Li2TaNbRu2Ge2 [P-4m2] was studied in r2SCAN, where its Li–Ge nearest-neighbor distance equals 2.63 Å, its Li–Nb nearest-neighbor distance equals 2.63 Å, its Ru–Ge nearest-neighbor distance equals 2.63 Å and its Ta–Ru nearest-neighbor distance equals 2.63 Å.
Within r2SCAN, Rh5Ga2Ge [Pbam] is found to have a Rh–Ge nearest-neighbor distance of 2.42 Å and a Rh–Ga nearest-neighbor distance of 2.50 Å.
Within r2SCAN, LaYZnIn [F-43m] is found to have a La–In nearest-neighbor distance of 3.27 Å, a La–Zn nearest-neighbor distance of 3.27 Å and an Y–Zn nearest-neighbor distance of 3.27 Å.
Within r2SCAN, Nb4V2Ge3C3 [C2/c] is found to have a V–C nearest-neighbor distance of 2.07 Å, a Nb–C nearest-neighbor distance of 2.18 Å and a V–Ge nearest-neighbor distance of 2.65 Å.